Computed values

PBEsol predicts that Ba3Ti2SnO9 [Cmm2, no. 35] (+2.4% uniaxial deformation along [010]) has an elastic strain energy of 5.880 meV atom⁻¹ and a longitudinal stress in uniaxial tension (+) or compression (−) of 6.081 GPa.
PBEsol gives aluminum antimonide (AlSb) [F-43m, no. 216] (-2.4% [110] uniaxial strain, lateral dimensions fixed) an elastic strain energy of 5.304 meV atom⁻¹ and a longitudinal stress in uniaxial tension (+) or compression (−) of -2.472 GPa.
PBE predicts that a sheet of HfSSe (uniaxial Δa/a_0 = +1.6% at fixed transverse dimensions, with a the shortest lattice vector) has an elastic strain energy of 2.431 meV atom⁻¹ and a 2D uniaxial stress σ (positive in tension) of 1.227 N/m.
PET-OMAD-S (machine-learned potential) gives NbWTi2O8 [P2/m] (+1% biaxial strain in the (010) plane) an elastic strain energy of 2.478 meV atom⁻¹ and a mean in-plane stress (negative in compression) of 3.635 GPa.
SevenNet-l3i5 (machine-learned potential) predicts that Ta3NbTi2C6 [Pm, no. 6] ((001) in-plane biaxial strain of +2.25%) has an elastic strain energy of 16.93 meV atom⁻¹ and a mean in-plane stress (negative in compression) of 10.77 GPa.
PET-MAD-S 1.6 (machine-learned potential) gives 18R-zinc sulfide (+1% [0001] uniaxial strain, lateral dimensions fixed) an elastic strain energy of 0.864 meV atom⁻¹ and a longitudinal stress in uniaxial tension (+) or compression (−) of 1.395 GPa.
PET-MAD-S 1.6 (machine-learned potential) predicts that KNa3Ga6 [I4mm] (+3% biaxial strain in the (001) plane) has an elastic strain energy of 10.56 meV atom⁻¹ and a mean in-plane stress (negative in compression) of 2.204 GPa.
GFN1-xTB (tight binding) predicts that a sheet of ZrMoSe4 (uniaxially strained in-plane by +1%, normal to a shortest lattice vector) has an elastic strain energy of 0.441 meV atom⁻¹ and a 2D uniaxial stress σ (positive in tension) of 0.489 N/m.
PBEsol predicts that Sc2InN3 [C2/m, no. 12] (under +3% shear between [001] and [010]) has an elastic strain energy of 4.917 meV atom⁻¹ and a shearing stress (τ) of 4.505 GPa.
LAK gives Ag2CuSn [P21/m] (+1.5% biaxial strain in the (100) plane) (remark: doubtful: it includes the strain energy of another functional's geometry) an elastic strain energy of -17.27 meV atom⁻¹.
PET-MAD-S 1.6 (machine-learned potential) gives TiNbO4 [Cmmm, no. 65] (-2.25% [100] uniaxial strain, lateral dimensions fixed) an elastic strain energy of 8.930 meV atom⁻¹ and a longitudinal stress in uniaxial tension (+) or compression (−) of -11.77 GPa.
PBE gives ordered Ge0.5Si0.5O2 [P6_3, no. 173] ((0001) biaxial strain, ε_∥ = -3%, ε_⊥ = 0) an elastic strain energy of 9.082 meV atom⁻¹ and a mean in-plane stress (negative in compression) of -2.727 GPa.